DFT results

compound, space group, functional, remark, energy of mixing from TaSi2 and NbSi2 in the P6222 structure [meV/atom]
orthorhombic NbSi6Ta2, C222, BLYP, doubtful: it includes the strain energy of another functional's geometry, -1.187